[r²SCAN+rVV10] C₉H₁₁Cd₂NO₁₃ (P1̄, #2): energy above the ground-state hull = 102 meV atom⁻¹, atomization energy per atom = 4.80 eV per atom, calculated density = 2.78 g/cc
[r²SCAN+rVV10] HgPaCl₄ (Imma, #74): absolute local spin moment on Pa including SOC = 0.84 μB, spin contribution to the total magnetic moment with SOC = 0.93 μB per formula unit
[r²SCAN+U+rVV10] Cs₂VIBr₅ (I4mm, #107): VBM offset between the two spin channels = 0.01 eV, onset of opposite-spin states above the bottom of the conduction band = 0.99 eV
[r²SCAN] Sc₄RhAl₃ (P4/mmm, #123): CIELAB lightness L* = 81, CIELAB red-green coordinate a* = -1, CIELAB yellow-blue coordinate b* = 7, CIELAB chroma C* = 8
[r²SCAN+rVV10] Tl₂ThCl₆ (P2₁/c, #14): DOS effective mass md* of the conduction band = 9.6 m0, effective DOS Nc (T = 300 K) = 7.5e+20 cm⁻³, energy difference between the first and second conduction bands = 0.00 eV, effective mass of a hole (m*h) = 1.9 m0, valence-band density-of-states effective mass = 2.6 m0, valence band effective density of states Nv at 300 K = 1.1e+20 cm⁻³
[r²SCAN] RbCuPdF5 (Pnma): hole effective mass along the a axis = 1.3 m0, hole effective mass along the c axis = 5.7 m0, mh* along b = 38 m0
[r²SCAN+rVV10] CaEu₂AsBr₃ (P4/mmm, #123): transport spin polarization = 100 %
[r²SCAN] Nb₁₀Ge₆P (P3̄1m, #162): real part of the dielectric constant at a wavelength of 633 nm = -2.3, ε″(633 nm) = 22